MACE-MPA-0 (machine-learned potential) predicts that Fe₃CoB₂ in Fmm2 has a v_t (polycrystal) of 4.443 km s⁻¹ and a θ_D from the mean sound velocity of 706.9 K.
PBEsol gives CdHg₃Se₂STe in Cm a v_t (polycrystal) of 1.368 km s⁻¹ and a θ_D from the mean sound velocity of 149.3 K.
PBEsol predicts that Ni₂InSn in P4/mmm has a v_t (polycrystal) of 1.880 km s⁻¹ and a θ_D from the mean sound velocity of 255.5 K.
PBEsol predicts that Bi2S2Se in Immm has a v_t (polycrystal) of 1.411 km s⁻¹ and a θ_D from the mean sound velocity of 153.0 K.
PET-OMAD-S (machine-learned potential) predicts that Sr₂La₂Ag₂Se₅S in C2/m has a v_t (polycrystal) of 1.750 km s⁻¹ and a θ_D from the mean sound velocity of 194.7 K.
PBEsol predicts that In₄GaBSb₆ in C222 has a v_t (polycrystal) of 2.019 km s⁻¹ and a θ_D from the mean sound velocity of 215.2 K.
PBEsol gives Ca2As3PN8 in P1 a v_t (polycrystal) of 3.154 km s⁻¹ and a θ_D from the mean sound velocity of 441.7 K.
PBEsol gives InGaAl2Sb4 in P-42m a v_t (polycrystal) of 2.328 km s⁻¹ and a θ_D from the mean sound velocity of 247.5 K.
PBEsol predicts that Ga₃Al₃P₂As₄ in P3m1 has a v_t (polycrystal) of 3.212 km s⁻¹ and a θ_D from the mean sound velocity of 380.1 K.
PBEsol predicts that K2MgZnSTe2 in Cm has a v_t (polycrystal) of 1.747 km s⁻¹ and a θ_D from the mean sound velocity of 186.4 K.
PBEsol predicts that K₂LaYO₄ in P2/m has a v_t (polycrystal) of 3.132 km s⁻¹ and a θ_D from the mean sound velocity of 403.6 K.
SevenNet-0 (machine-learned potential) gives ZrTiV₄Mo₆ in C2/m a v_t (polycrystal) of 1.729 km s⁻¹ and a θ_D from the mean sound velocity of 234.8 K.
PBEsol gives TaMo₃Au₂ in Amm2 a v_t (polycrystal) of 1.825 km s⁻¹ and a θ_D from the mean sound velocity of 243.5 K.
PBEsol gives Hf₂GeN₄ in I-42d a v_t (polycrystal) of 2.880 km s⁻¹ and a θ_D from the mean sound velocity of 411.7 K.
MACE-MPA-0 (machine-learned potential) gives LaYMn₂Ru₂P₄ in C222 a v_t (polycrystal) of 2.924 km s⁻¹ and a θ_D from the mean sound velocity of 387.1 K.
PET-MAD-S 1.6 (machine-learned potential) gives Rb₂I₂BrCl₃ in R3m a v_t (polycrystal) of 0.995 km s⁻¹ and a θ_D from the mean sound velocity of 102.0 K.
PBEsol predicts that Al₄PAsSb₂ in P-4m2 has a v_t (polycrystal) of 3.027 km s⁻¹ and a θ_D from the mean sound velocity of 342.4 K.
PBEsol predicts that Fe₅Li in P4/mmm (remark: doubtful) has a v_t (polycrystal) of 2.278 km s⁻¹ and a θ_D from the mean sound velocity of 342.0 K.
MACE-MPA-0 (machine-learned potential) predicts that K₂AuBrCl₃ in Amm2 has a v_t (polycrystal) of 1.366 km s⁻¹ and a θ_D from the mean sound velocity of 141.5 K.
PBEsol gives Ag2ScGaSSe3 in P1 a v_t (polycrystal) of 1.497 km s⁻¹ and a θ_D from the mean sound velocity of 173.9 K.
HSE06 predicts that VWAuPt in Pmmm has a v_t (polycrystal) of 2.567 km s⁻¹ and a θ_D from the mean sound velocity of 346.6 K.
SevenNet-l3i5 (machine-learned potential) gives HfZr₂N₄ in Cm a v_t (polycrystal) of 3.623 km s⁻¹ and a θ_D from the mean sound velocity of 501.5 K.
PBEsol gives Ta₂SiC in Immm a v_t (polycrystal) of 2.986 km s⁻¹ and a θ_D from the mean sound velocity of 407.4 K.
MACE-MPA-0 (machine-learned potential) gives ZnCdAl₂Ga₂O₈ in C2/m a v_t (polycrystal) of 3.719 km s⁻¹ and a θ_D from the mean sound velocity of 559.8 K.